DFT results

Within r²SCAN+rVV10, amorphous Sn63Ga27Zn10 oxide (remark: a learned potential made the glass) is found to have a mean Born charge (Ga) of 3.05 e, a mean Born charge (O) of -2.04 e, a mean Born charge (Sn) of 4.06 e and a mean Born charge (Zn) of 2.27 e.
Within HSE06, the point defect W_{Al} in a-Al2MgO4 (averaged over sites) (remark: this method missed its lab check; a learned potential made the glass) is found to have a vertical level above valence band (charge +1 to +2) of 1.38 eV, a vertical level below conduction band (charge +1 to +2) of 3.79 eV, a vertical level above valence band (charge 0 to +1) of 2.14 eV, a vertical level below conduction band (charge 0 to +1) of 3.03 eV, a vertical level above valence band (charge -1 to 0) of 2.92 eV and a vertical level below conduction band (charge -1 to 0) of 2.26 eV.